La2RuScO6 in Fm-3m | SevenNet-l3i5 (machine-learned potential) | lowest Γ-point phonon frequency excluding acoustic modes (imaginary reported as negative) -239.3 cm-1